We ran DFT-HSE06 on Y on the Hf site adjacent to Si on the Hf site (Y(Hf)–Si(Hf)) in zircon-type hafnium silicate (remark: the host may rearrange around Si_Hf–Y_Hf(+1); the host may rearrange around Si_Hf(+2)) and found that its binding energy (> 0 is attractive) for Fermi energy at the valence band edge is 0.54 eV.

When a Se vacancy (V(Se)) in bytízite (Cu3SbSe3) (8d site (0.16, 0.06, 0.84)) is calculated with DFT-HSE06 (remark: further charges may be stable), the (2+/+) defect level above the top of the valence band is 0.03 eV, the (2+/+) defect level below the bottom of the conduction band is 1.29 eV, the (+/0) defect level above the top of the valence band is 0.36 eV and the (+/0) defect level below the bottom of the conduction band is 0.96 eV.